Compound & Symmetry & Case & Theory & Result \\
\hline
Na2Pb2S3 & C2/m & - & LDA & calculated smallest direct gap 1.409 eV \\
orthorhombic Cd$_{9}$CeY$_{2}$ & Immm & - & r2SCAN & DOS near E$_{F}$ (about ±0.4 eV) 0.428 states/eV per atom; spin polarisation near the Fermi level 26.07 %; maximum local spin moment 1.011 μ_B \\
tetragonal Ag$_{2}$Al$_{4}$Ni & I4mm & (100)-oriented surface, 4.3 Å film & HSEsol & vacuum work function 4.36 eV \\
rhombohedral Al$_{5}$CuNi$_{2}$ & R3m & (11$\bar{2}$0)-oriented surface, 4.2 Å film & r2SCAN+rVV10 & surface energy per unit area 1.64 J m⁻² \\